Computed values

1. CaGeCl4 (C2/m): r2SCAN+rVV10 volume 26.5 Å³ per atom
2. weberite-type TaLa$_{3}$O$_{7}$ (Cmcm), +1% uniaxial strain along [100]: DFT-HSE06 calculated smallest direct gap 5.124 eV [experimental value: unstrained TaLa3O7 (orthorhombic weberite, Cmcm): band gap = 4.6 eV]
3. RuHf$_{2}$Ta$_{2}$ (I4/mmm): DFT-PBEsol density 14.99 g/cm³, mean distance to the nearest neighbour 2.814 Å, lattice constant a 3.147 Å, lattice constant c 18.34 Å, mean distance from the Hf site to its 8 nearest neighbours 3.025 Å
4. Pt$_{2}$CoSi$_{6}$ (P$\bar{3}$m1): SCAN volume 14.5 Å³ per atom